Compound; Space group; Case; Theory; Remark; Result
aqueous [Ti(C6H5O3)(OH)(H2O)3]²⁺ ion; -; "distorted octahedral, singlet, ligand bound by 1 carbonyl O and 1 phenolic O; ligand, in any protonation state: maltolate"; B3LYP-D4/C-PCM with no outer waters; -; "bond length from Ti to the ligand's phenolic O 1.876 Å; bond length from Ti to the ligand's carbonyl O 2.069 Å; bond length from Ti to hydroxide 1.753 Å; shortest bond length from Ti to water 2.070 Å; longest bond length from Ti to water 2.075 Å"
clean Au(111); -; ordered monolayer of the carboxylic acid C8H8O2 (R-COOH → RCOO* + ½ H2, R = benzyl), molecular coverage 3.43 nm⁻², 1 per periodic cell; r2SCAN+rVV10 on rev-vdW-DF2 geometries; "this kind of calculation missed its lab check; such changes were mostly too negative; without the herringbone reconstruction"; change in work function on coating -0.56 eV
β-Ga2O3; C2/m; Sn-for-Ga substitution complexed with an O self-interstitial, charge 0, spin 1/2, on the Ga site with 6 O at a mean 2.00 Å, about C1 symmetry, nucleus: Ga with 5 O at 1.83 to 2.22 Å, 2.22 Å from the atom with the most spin; HSE06; "this charge is never the stable one; the isotropic part lacks core polarization"; "principal ⁶⁹Ga hyperfine value (smallest in size) -64.1 MHz; principal ⁶⁹Ga hyperfine value (middle in size) -65.9 MHz; principal ⁶⁹Ga hyperfine value (largest in size) -70.0 MHz"
F/Si(100)-(2×1) with F-Si-Si-F dimers; -; "etch step (*Si)2(*SiF)SiF → the surface without it + SiF2(g) (SiF2 leaving, with its neighbour's F; biaxially strained by -2%), 1.14 nm² surface cell"; r2SCAN+rVV10; the saddle covers only part of the step; zero-point correction to the activation barrier -0.04 eV